- B2O6VZr (#148): r²SCAN theoretical energy band gap 1.13 eV